First-principles data

ScNb2Rh9 [P4/mmm], neutral Nb-on-Sc antisite, 48-atom cell, from the pure elements by BEEF-vdW (remark: doubtful: it includes the strain energy of another functional's geometry) → formation enthalpy 0.16 eV
Ta2CrFe3 [#166], neutral antisite Fe on the Cr sublattice, 24-atom supercell, elemental reference states by PBEsol → formation enthalpy -0.05 eV
MnCo2Al4 [R-3m], neutral Al vacancy (10-fold site), 42-atom cell, from the pure elements by PBEsol → formation enthalpy 2.97 eV
RhPtNiAl3 [#99], neutral antisite Al on the Pt sublattice, 24-atom supercell, elemental reference states by r2SCAN+SOC → formation enthalpy 1.89 eV
ScCu2O4 [#88], neutral Cu vacancy, 28-atom supercell, elemental reference states by r²SCAN → formation enthalpy 2.62 eV
ZrSHBr, neutral Br vacancy in a sheet, 48-atom cell, from the pure elements by r²SCAN → formation enthalpy 3.15 eV
Mn5Co3 [#65], neutral Co vacancy (next to 4 Co and 8 Mn), Co-rich environment, 32 atoms per supercell by PBEsol (remark: doubtful: the reference from which the result counts may be unsound) → formation enthalpy 2.60 eV
SrIrGe3 [#107], neutral Ge vacancy (5-fold site), 25-atom supercell, elemental reference states by r²SCAN → formation enthalpy 1.84 eV
NaZr2AsTe2 [#166], neutral antisite Na on the Te sublattice, 24-atom supercell, elemental reference states by PBEsol → formation enthalpy 2.72 eV
Hf2RuSi2 [#127], neutral antisite Ru on the Si sublattice, 30-atom supercell, elemental reference states by MACE-MPA-0 (machine-learned potential) → formation enthalpy 1.62 eV
AuAg6In2 [#12], neutral In vacancy, 36-atom supercell, elemental reference states by HSE06 (remark: doubtful: it includes the strain energy of another functional's geometry) → formation enthalpy 1.16 eV
Zr2TiN2 [#12], neutral N vacancy (next to 2 Ti and 4 Zr), 30-atom supercell, elemental reference states by PBEsol → formation enthalpy 4.31 eV
Sc4Ag2InAl [R-3m], neutral Sc vacancy (next to 4 Ag, 1 Al, 3 In and 6 Sc), 32-atom cell, from the pure elements by r2SCAN+SOC (remark: doubtful: it includes the strain energy of another functional's geometry) → formation enthalpy 1.95 eV
LuScTa2O8 [#3], neutral O vacancy (next to 1 Lu, 1 Sc and 1 Ta), 24-atom supercell, elemental reference states by LAK (remark: doubtful: it includes the strain energy of another functional's geometry) → formation enthalpy 7.20 eV
In8P3As5 [#160], neutral antisite P on the In sublattice (site 2 of 8), 48-atom supercell, elemental reference states by r2SCAN+D4 (remark: doubtful: it includes the strain energy of another functional's geometry) → formation enthalpy 2.66 eV
Mg5Zn3O8 [#156], neutral O vacancy (site 1 of 8), 48-atom supercell, elemental reference states by SevenNet-l3i5 (machine-learned potential) → formation enthalpy 4.24 eV
Sc2Ga5Al [#55], neutral interstitial Al, 32-atom supercell, elemental reference states by r²SCAN → formation enthalpy 2.20 eV
Pb2SnS2Se [#1], neutral antisite Sn on the Se sublattice (next to 3 Pb and 3 Sn), 36-atom supercell, elemental reference states by PET-MAD-S 1.6 (machine-learned potential) → formation enthalpy 2.19 eV
YSc4AlN6 [#6], neutral antisite Al on the Sc sublattice (site 2 of 4), 24-atom supercell, elemental reference states by vdW-DF-cx (remark: doubtful: it includes the strain energy of another functional's geometry) → formation enthalpy 2.07 eV
TaRu3Co2Al4 [#38], neutral Ru vacancy (next to 4 Al, 2 Co, 4 Ru and 4 Ta), 40-atom supercell, elemental reference states by PBEsol → formation enthalpy 1.92 eV
HfZrTi2As2 [#107], neutral Hf vacancy, 30-atom supercell, elemental reference states by r²SCAN → formation enthalpy 2.81 eV
Ag9ZnIn2 [#123], neutral antisite In on the Ag sublattice (site 3 of 4), 24-atom supercell, elemental reference states by r2SCAN+D3(BJ)+SOC (remark: doubtful: it includes the strain energy of another functional's geometry) → formation enthalpy 0.18 eV
In3GaN4 [#8], neutral interstitial Ga, 32-atom supercell, elemental reference states by PBEsol → formation enthalpy 4.21 eV
Ta5MoN6 [#174], neutral antisite Mo on the Ta sublattice (site 3 of 4), 36-atom supercell, elemental reference states by PBEsol → formation enthalpy 2.29 eV